Q: What does DFT-PBEsol give for Mn$_{2}$ZnAl (space group P4/mmm)?
A: The heat of formation is -0.06 eV/atom.

Task: estimate the MACE-MPA-0+D3(BJ) (machine-learned potential) result for hafnium germanate (space group Ima2).
Answer: heat of formation -2.54 eV/atom

Task: estimate the PBEsol+D3(BJ) result for a 2D slab of Bi$_{2}$OS$_{2}$ (remark: doubtful: it includes the strain energy of another functional's geometry).
Answer: heat of formation -0.54 eV/atom

Task: estimate the PET-OMAD-S (machine-learned potential) result for WMo$_{2}$ (space group Cmcm).
Answer: heat of formation 0.00 eV/atom

Task: estimate the PBE+D3 result for Mg$_{5}$Zn$_{2}$O$_{7}$ (space group C2/m) (remark: doubtful: it includes the strain energy of another functional's geometry).
Answer: heat of formation -2.26 eV/atom

Q: What does MACE-MPA-0 (machine-learned potential) give for Zn$_{3}$STe$_{2}$ (space group P3m1)?
A: The heat of formation is -0.54 eV/atom.

Task: estimate the MACE-MPA-0 (machine-learned potential) result for SnSiGe2 (space group C2/m).
Answer: heat of formation 0.07 eV/atom

Task: estimate the WC result for C54 TiSi2 (space group Fddd) (remark: doubtful: it includes the strain energy of another functional's geometry).
Answer: heat of formation -0.63 eV/atom
When TiSi2 (Fddd) is measured, the formation enthalpy is -42.9 kcal/mol, or -0.62 eV/atom (orthorhombic).

Task: estimate the DFT-PBEsol result for CoAgAl2 (space group P4/mmm).
Answer: heat of formation -0.36 eV/atom

Task: estimate the DFT-PBEsol result for IrCo3Si4 (space group R3).
Answer: heat of formation -0.69 eV/atom

Q: What does revTPSS give for Sc$_{2}$Ti$_{2}$O$_{7}$ (space group C2/m) (remark: doubtful: it includes the strain energy of another functional's geometry)?
A: The heat of formation is -3.26 eV/atom.

Task: estimate the WC result for Ge$_{2}$Sc$_{2}$SeTe$_{4}$ (space group Cm) (remark: doubtful: it includes the strain energy of another functional's geometry).
Answer: heat of formation -0.76 eV/atom

Q: What does MACE-MPA-0 (machine-learned potential) give for Ti$_{5}$NiPd$_{2}$Si$_{8}$ (space group Pm)?
A: The heat of formation is -0.53 eV/atom.

Task: estimate the DFT-PBEsol result for a 2D slab of Zr$_{3}$PtSe$_{8}$.
Answer: heat of formation -1.00 eV/atom

Q: What does rev-vdW-DF2 give for In4TeSeS2 (space group Cm, monoclinic)?
A: The heat of formation is -0.47 eV/atom.

Q: What does DFT (LDA) give for SrCaZrTiO$_{6}$ (space group I$\bar{4}$)?
A: The heat of formation is -3.63 eV/atom.

Task: estimate the DFT-r2SCAN result for TaMoSe$_{4}$ (space group C2/m) (remark: doubtful: it includes the strain energy of another functional's geometry).
Answer: heat of formation -0.80 eV/atom

Task: estimate the r2SCAN+D3(BJ) result for AsSbS$_{3}$ (space group C2/m).
Answer: heat of formation -0.25 eV/atom

Q: What does DFT-PBEsol give for Zn2SSe (space group P3m1)?
A: The heat of formation is -0.72 eV/atom.

Q: What does PBE+D3 give for MgHgI$_{4}$ (space group P2$_{1}$/m) (remark: doubtful: it includes the strain energy of another functional's geometry)?
A: The heat of formation is -0.88 eV/atom.

Q: What does SCAN give for CuInSn$_{2}$O$_{6}$ (space group R3) (remark: doubtful: it includes the strain energy of another functional's geometry)?
A: The heat of formation is -1.60 eV/atom.

Q: What does MS2 give for Cs$_{2}$Pd$_{2}$PtSe$_{4}$ (space group Fmmm) (remark: doubtful: it includes the strain energy of another functional's geometry)?
A: The heat of formation is -0.75 eV/atom.

Q: What does DFT-PBE give for Ca$_{4}$Mg$_{3}$PbGe$_{4}$ (space group P$\bar{4}$3m)?
A: The heat of formation is -0.42 eV/atom.

Task: estimate the DFT-PBEsol result for LaFeSi (space group P4/nmm).
Answer: heat of formation -0.63 eV/atom

Task: estimate the DFT-PBE result for In$_{6}$Al (space group C2/m).
Answer: heat of formation 0.06 eV/atom

Q: What does DFT-PBE give for Ag$_{3}$CuI$_{4}$ (space group P$\bar{4}$3m)?
A: The heat of formation is -0.33 eV/atom.

Task: estimate the DFT-PBEsol result for calcium iridate (space group Cmcm) (remark: doubtful: it includes the strain energy of another functional's geometry).
Answer: heat of formation -1.78 eV/atom

Task: estimate the DFT-PBE result for Zn$_{3}$CdO$_{4}$ (space group Pm$\bar{3}$m).
Answer: heat of formation -1.13 eV/atom

Task: estimate the r2SCAN+D4 result for wurtzite magnesium telluride (space group P6$_{3}$mc).
Answer: heat of formation -1.06 eV/atom
In experiments on MgTe (P63mc), the formation enthalpy is -1.08 eV/atom (wurtzite (B4), 298 K).

Q: What does PET-MAD-S 1.6 (machine-learned potential) give for Cs3RbBr2I2 (space group R-3m)?
A: The heat of formation is -2.00 eV/atom.

Q: What does SCAN give for CsGeBrCl$_{2}$ (space group Cm) (remark: doubtful: it includes the strain energy of another functional's geometry)?
A: The heat of formation is -1.49 eV/atom.

Q: What does SevenNet-0 (machine-learned potential) give for Zr2TiPdSi4 (space group Pm) (remark: doubtful: it relaxed to a cell whose proportions differ from the given one's by over 8%)?
A: The heat of formation is -0.70 eV/atom.